[r2SCAN+rVV10] MnCu4Se4 (I-42m, no. 121): atomic volume = 19.1 Å³ per atom